Computed values

When Rb2GeBr2I2 [I4/mmm] is calculated with DFT (PBEsol), the stiffness matrix element C13 is 5.97 GPa, the stiffness matrix element C33 is 28.64 GPa, the stiffness matrix element C44 is 2.73 GPa, the Poisson's ratio (Hill) is 0.316, the longitudinal sound velocity v_l (polycrystalline) is 2.507 km/s and the transverse wave speed c_T in a polycrystalline solid is 1.302 km/s.